Calculated properties

O_i near the interfaces of the HfO<sub>2</sub>/SiO<sub>2</sub>/Si(001) stack, 1.9 Å into the amorphous HfO2 from interface 2, the first interface of SiO2 with HfO2, bonded to 2 Hf + 1 O at charge 0, bonded to 3 Hf at charge -2 | hybrid DFT (HSE06) (remark: one site in one model) | net spin polarization N↑ − N↓ in charge state 0: 0.00 μ_B | nearest-neighbour distance of the O atom (O–O), q = 0: 1.453 angstrom | Q(O) from IAO analysis, charge state 0: -0.41 e
interstitial oxygen near the interface between amorphous HfO<sub>2</sub> and the underlying amorphous Al<sub>2</sub>O<sub>3</sub>, 0.1 Å into the amorphous Al2O3 from interface 2, bonded to 1 Al + 2 Hf + 1 O at charge 0, bonded to 1 Al + 2 Hf at charge -2 | hybrid DFT (HSE06) (remark: one site in one model) | net spin polarization N↑ − N↓ in charge state -1: 1 μ_B | minimum bond length at the O atom (O–Al bond), charge state -1: 2.008 angstrom | Q(O) from IAO analysis, charge state -1: -0.58 e | largest atomic Hirshfeld spin population, on O, charge state -1: 0.49 μ_B
O vacancy with added H near the interface of SiO<sub>2</sub> on the polar faces of 4H-SiC, 2.6 Å into the amorphous SiO2 from interface 1, the Si face, (0001), of 4H-SiC against SiO2 | hybrid DFT (HSE06) (remark: one site in one model; the passivant doesn't stay bonded at the defect) | net spin polarization N↑ − N↓ in charge state -1: 0.00 μ_B | minimum bond length at the H atom (H–Si bond), charge state -1: 1.476 angstrom | Q(H) from IAO analysis, charge state -1: -0.13 e
silicon vacancy near the interface between SiO<sub>2</sub> and Si<sub>0.75</sub>Ge<sub>0.25</sub>(110) strained to the Si lattice, 6.5 Å into the Si0.75Ge0.25 from interface 2, at a site bonded to 2 Ge + 2 Si | hybrid DFT (HSE06) (remark: one site in one model) | net spin polarization N↑ − N↓ in charge state +1: 1 μ_B | shortest Si-Ge distance across the vacancy in charge state +1: 2.93 angstrom | largest atomic Hirshfeld spin population, on Si, charge state +1: 0.45 μ_B
C on Ga's site with added H near the interface of Al2O3 on GaN(0001), 3.3 Å into the GaN from interface 1, the Ga face, (0001), of GaN against Al2O3 | hybrid DFT (HSE06) (remark: one site in one model) | net spin polarization N↑ − N↓ in charge state 0: 0.00 μ_B
nitrogen vacancy near the Si<sub>3</sub>N<sub>4</sub>/GaN(1-100) interface, 0.5 Å into the GaN from interface 2, at a site bonded to 3 Ga + 1 Si | hybrid DFT (HSE06) (remark: one site in one model) | net spin polarization N↑ − N↓ in charge state +1: 0.00 μ_B | shortest Si-Ga distance across the vacancy in charge state +1: 3.00 angstrom
an O vacancy with added N near the interface of orthorhombic Hf0.5Zr0.5O2(100) on amorphous Al2O3, 0.0 Å into the amorphous Al2O3 from interface 1 | hybrid DFT (HSE06) (remark: one site in one model) | net spin polarization N↑ − N↓ in charge state -1: 0.00 μ_B | minimum bond length at the N atom (N–Al bond), charge state -1: 2.036 angstrom | Q(N) from IAO analysis, charge state -1: -0.97 e